Simulation summary

r2SCAN meta-GGA run on NiGa2 (I4/mmm), (101) surface plane, without spin polarization finished: surface energy per unit area = 1.4 J m-2
r2SCAN+U run on MgW4O12 (P1) finished: mass per unit volume = 7.63 g/cm^3, energy above the lowest-energy combination of other phases = 79 meV per atom
r2SCAN+rVV10 run on K2NH2 (C2), (001) surface plane finished: surface energy per unit area = 0.2 J m-2
r2SCAN+rVV10 run on Cs2AgSbTe4 (Fddd) finished: formation enthalpy = -0.5 eV per atom
r2SCAN meta-GGA run on Sn5O6 (P21/c) finished: formation enthalpy = -1.5 eV per atom
r2SCAN+rVV10 run on As2S3 (Ia-3), (110) surface finished: valence band maximum below the vacuum level = 5.7 eV
r2SCAN+rVV10 run on GeNb2Mo2S8 (Imm2) finished: total magnetic moment per atom = 0.0 Bohr magnetons per atom
r2SCAN meta-GGA run on Hf3CTe (Cmcm) finished: total magnetic moment per atom = 0.0 Bohr magnetons per atom
r2SCAN meta-GGA run on Ag2Co2Te5Se (Pmmn), (021) surface finished: surface energy per unit area = 0.3 J m-2
r2SCAN+rVV10 run on Al2TiS4 (P-3m1) finished: bulk modulus K = 43 GPa
r2SCAN meta-GGA run on CeCo3B2 (P6/mmm) finished: maximum atomic magnetic moment μ_max = 0.73 Bohr magnetons, saturation magnetisation μ_0M_s = 0.00 T, Fermi-level spin polarization magnitude = 40 %, E(lowest non-FM order) − E(FM) = -24 meV per magnetic atom
r2SCAN meta-GGA run on Sc2HfO5 (P-1) finished: r2SCAN electronic dielectric constant = 4.42